HSE predicts that CoPtNi3Al3 (space group P4mm, no. 99) (remark: without LO-TO splitting) has a highest zone-center phonon of 402 cm-1.